Simulation summary

Zr-Ni-Au compound ZrNiAu (I4mm) by r²SCAN -> unscreened plasma energy of free electrons 4.32 eV, least unscreened plasma energy over polarisations 3.84 eV, lowest plasmon 12.38 eV, interband onset 0.59 eV, sunlight absorbed by an opaque piece 51 %, daylight through a 10 nm film 20 %